Computed values

crystal	symmetry	case	functional	remark	result
hydroxylated α-Al$_{2}$O$_{3}$(0001), with 15.3 bridging OH per nm²	-	reaction O-Zr(NEtMe)3* + H2O → O-Zr(NEtMe)2(OH)* + HNEtMe (co-reactant's ligand exchange; following O-H* + Zr(NEtMe)4 → O-Zr(NEtMe)3* + HNEtMe; the grafted Zr is bonded to one O and two OH of the surface), cell area 1.37 nm²	HSE06-D3(BJ)//r2SCAN+rVV10	-	computed thin-slab E$_{g}$ including surface states prior to reaction 4.26 eV; slab HOMO energy vs. vacuum before reaction -5.14 eV; pre-reaction slab LUMO (vs. vacuum) -0.87 eV; computed energy gap of the reacted thin slab including surface states once any gaseous product has left 4.27 eV; top of the slab's occupied states referenced to vacuum after the step once any gaseous product has left -5.32 eV; post-reaction slab LUMO (vs. vacuum, any volatile product removed) -1.05 eV
Cp adsorbed on Si/Ti-terminated Ti5Si3(0001)	-	-	rev-vdW-DF2	this method missed its lab check; the program warned about an electronic state	formation energy ΔE$_{f}$ with respect to gaseous CH$_{4}$ and H$_{2}$ 3.70 eV
ferroelectric LiTaO$_{3}$	R3c, rhombohedral	rhodium-on-lithium substitution	r2SCAN with HSE06 band edges	less sure for a partly filled d or f shell; an unsure finite-size correction; the carriers may be the host's own; a charge may not be stable; the host's gap is unsure	E(5+/4+) - E$_{VBM}$ 0.88 eV; E$_{CBM}$ - E(5+/4+) 4.55 eV
oxygen interstitial close to the amorphous Al$_{2}$O$_{3}$/amorphous InGaZnO$_{4}$ interface	-	interface 2, 1.5 Å into a-InGaZnO$_{4}$, bonds to 1 Al + 1 O (q = 0) and to 1 Al + 2 In (q = -2)	HISS	one site in one model; includes a wider rearrangement of the stack; not converged with the cell's size; the same calculation in HSE06 missed its lab check	Fermi level above the amorphous InGaZnO$_{4}$ VBM at which charge states 0 and -2 have equal formation energy 1.91 eV
one Ta atom on free-standing monolayer 1H-MoS2 with three empty S columns about one ring	-	-	RPBE on r2SCAN+rVV10 geometries	not checked against measurements; leaving the opening costs more; at its deepest site the atom has taken the place of one Mo, which it pushed off	energy barrier for passing through the monolayer from its lowest-energy site 2.27 eV
α-quartz SiO$_{2}$	-	hafnium-on-silicon substitution adjacent to a nitrogen-on-oxygen substitution, charge +2, spin 1/2, about C1 symmetry, nucleus: O with 1 Si at 1.63 Å and 1 Hf at 1.91 Å, 2.74 Å from the atom with the most spin	PBEsol on HSE06 geometries	-	isotropic hyperfine parameter a for ¹⁷O -5.55 MHz; electron–nuclear dipolar coupling constant T for ¹⁷O (A∥ = A$_{iso}$ + 2T) -4.25 MHz; e²qQ/h for ¹⁷O -2.76 MHz; Voronoi atomic spin population ρ 0.028 electrons
fluorinated MgO(111) (13.1 nm⁻² bridging F) after adsorption of 2.2 nm⁻² HF	-	reaction HF(g) → HF(surface, split or whole), 0.92 nm² supercell	rev-vdW-DF2//r2SCAN+rVV10	not checked against measurements	mean reaction energy between zero coverage and this coverage -0.24 eV; avg. reaction energy, initial coverage 1.1 nm⁻², final coverage as stated -0.35 eV
hexagonal BN	-	carbon-on-boron substitution adjacent to a nitrogen vacancy, at the measured lattice, charge 0, atom: N with 1 C at 1.38 Å and 2 B at 1.46 to 1.47 Å, 1.4 Å from the defect	HSE06 ΔSCF on r2SCAN geometries	such values missed their lab check	change in nitrogen 1s binding energy from its perfect-crystal value 0.70 eV